First-principles data

α-cristobalite SiO2 (101) with silanol number αOH = 4.9 nm⁻² (single silanols), C atom (in a molecule with no bond to the surface; bonded to O and 2 C; one of 2 alike) of intact adsorbed acetylacetone (enol), coverage 0.61 per nm² | r2SCAN ΔSCF on r2SCAN+rVV10 geometries (remark: not checked against measurements) | ΔBE(C 1s) vs. C bound to O and 2 C in Hacac(g), with bonds of 1.25, 1.43 and 1.50 Å to heavy atoms: 0.32 eV | initial-state part of the C 1s shift (relative to C bonded to O and 2 C in gaseous Hacac, 1.25, 1.43 and 1.50 Å from its heavy neighbours): 1.11 eV | final-state (screening) part of the C 1s shift (relative to C bonded to O and 2 C in gaseous Hacac, 1.25, 1.43 and 1.50 Å from its heavy neighbours): -0.79 eV